Simulation summary

When an O atom (bonded to 2 In and 2 Zn; 2.76 Å from the defect) at interstitial H (charge -1; as a hydroxyl; nearest metals In at 2.5 Å, Zn at 2.7 Å, In at 2.7 Å, In at 2.8 Å and Zn at 3.1 Å) in amorphous 3:1:1 indium-gallium-zinc oxide is calculated with r2SCAN (remark: not checked against measurements; a learned potential made the glass; it may ionize in a larger cell; metals trap two of the electrons, and in HSE06 such forms are almost never as stable as charge +1; without the cell's charged background, about 0.2 eV higher per unit of positive charge; with the core hole its sign may differ), the initial-state O 1s core-level binding energy shift relative to the O average in the defect-free film is 0.18 eV and the initial-state chemical shift of the O 1s XPS binding energy from the same atom's defect-free value is 0.12 eV.

We ran r2SCAN+rVV10 on a rearranged form of amorphous Al2O3 with OH, after replacing 1.8 OH per nm² by Cl (1.11 nm² cell) (remark: a rebuilt layer, which a real surface needn't reach; from a provisional projection; one patch of a glass that a learned potential made) and found that its mean ICOHP for Cl-Al pairs where the added Cl binds to 1 Al is -6.97 eV and its ICOBI bond index of the Cl–Al bonds, averaged over added Cl with Al coordination number 1 is 0.79.

We ran ωB97M-V//PBE0-D3(BJ) on the gas-phase reaction SnCl3(NC4H8) → SnCl3 + NC4H8 (NC4H8: pyrrolidino) (remark: not checked against measurements) and found that its BDE at 298 K is 238.7 kJ mol⁻¹, its reaction Gibbs energy, ΔrG, at T = 298 K and p = 1 bar is 184 kJ mol⁻¹, its reaction Gibbs energy, ΔrG, at T = 500 K and p = 1 bar is 144 kJ mol⁻¹ and its reaction Gibbs energy, ΔrG, at T = 700 K and p = 1 bar is 104 kJ mol⁻¹.

We ran rev-vdW-DF2 on Mg in place of one Pd atom 3.9 Å below the Pd(100) surface (remark: this method missed its lab check on pure metals) and found that its substitution energy of Mg for Pd relative to bulk Mg and bulk Pd is -2.14 eV.